Simulation summary

At the r²SCAN level, C14 Ta2Ni3Si shows a site-projected magnetic moment of Ta of 0.45 μB and a site-projected magnetic moment of Ni of 0.57 μB.

At the r²SCAN+U level, TlInNpCl6 (space group P42nm) shows a site-projected magnetic moment of Np of 2.89 μB.

According to r²SCAN+U, RbMg4Mn6O15 (space group Im-3m) has a site-projected magnetic moment of Mn of 3.09 μB.

According to r²SCAN+rVV10, La6ZnSb2 (space group P-62m) has a site-projected magnetic moment of Zn of -0.07 μB.

At the r²SCAN level, NaAgZr2F11 (space group P-1) shows a site-projected magnetic moment of Ag of 0.62 μB.

At the r²SCAN level, MnZn2Al (space group P4/mmm) shows a site-projected magnetic moment of Mn of 3.29 μB, a site-projected magnetic moment of Zn of -0.07 μB and a site-projected magnetic moment of Al of -0.11 μB.

At the r²SCAN+U+rVV10 level, FeP5O15 (space group P21/m) shows a site-projected magnetic moment of Fe of 4.09 μB.

According to r²SCAN+U, Ra4LuMn3O12 (space group R-3m) has a site-projected magnetic moment of Lu of -0.03 μB.

According to r²SCAN, Ni2Rh3Pt8 (space group P-1) has a site-projected magnetic moment of Ni of 1.14 μB.

According to r²SCAN, Fe5Co6Rh (space group Cmmm) has a site-projected magnetic moment of Rh of 0.89 μB.

According to r²SCAN, PtRhO4 (space group Cmmm) has a site-projected magnetic moment of Pt of 0.09 μB and a site-projected magnetic moment of Rh of 0.32 μB.

According to r²SCAN, FeCoSb4 (space group P2/m) has a site-projected magnetic moment of Fe of 1.23 μB and a site-projected magnetic moment of Co of -0.93 μB.

At the r²SCAN+U level, FrUF6 (space group R-3) shows a site-projected magnetic moment of U of 0.88 μB.

At the r²SCAN level, NaCl-type AmN shows a site-projected magnetic moment of Am of 5.60 μB and a site-projected magnetic moment of N of -0.37 μB.

According to r²SCAN+U+rVV10, Cs3LiCr2Br9 (space group P-3m1) has a site-projected magnetic moment of Cr of 3.28 μB.

According to r²SCAN, ZrFe4Ni (space group F-43m) has a site-projected magnetic moment of Zr of -0.53 μB, a site-projected magnetic moment of Fe of 2.55 μB and a site-projected magnetic moment of Ni of 0.78 μB.

According to r²SCAN+U, Rb5Np2Cl12 (space group P-1) has a site-projected magnetic moment of Np of 3.30 μB.

According to r²SCAN+U, PbInCrF6 (space group P-31c) has a site-projected magnetic moment of Cr of 2.42 μB.

According to r²SCAN, Co2NiPd6 (space group C2/m) has a site-projected magnetic moment of Co of 2.30 μB and a site-projected magnetic moment of Ni of 1.07 μB.

At the r²SCAN level, FeNi7Rh2 (space group P-1) shows a site-projected magnetic moment of Fe of 3.19 μB and a site-projected magnetic moment of Rh of 0.74 μB.

According to r²SCAN+U, KLi2UCl6 (space group C2/c) has a site-projected magnetic moment of U of 2.71 μB.

At the r²SCAN+U level, Tl2Pu2Br7 (space group Cmmm) shows a site-projected magnetic moment of Pu of 5.25 μB.

At the r²SCAN level, Eu2Re6S11 (space group R-3c) shows a site-projected magnetic moment of Eu of 6.86 μB.

At the r²SCAN level, WFeIr2 (space group I4/mmm) shows a site-projected magnetic moment of W of -0.20 μB, a site-projected magnetic moment of Fe of 2.88 μB and a site-projected magnetic moment of Ir of 0.10 μB.